Calculated properties

- ordered Mg0.2Zn0.8S0.2Se0.8 [R3m]: PET-OMat-S (machine-learned potential) shear modulus (Hill average) 25.24 GPa, Young's modulus (Hill average) 65.62 GPa, elastic constant C11 94.18 GPa, elastic constant C12 36.87 GPa, elastic constant C13 31.31 GPa, elastic constant C33 105.0 GPa